Calculated properties

- monoclinic K2CaTiS4 (P2/m): r2SCAN+D3(BJ)-ATM hole effective mass (harmonic mean over directions) 0.521 m_e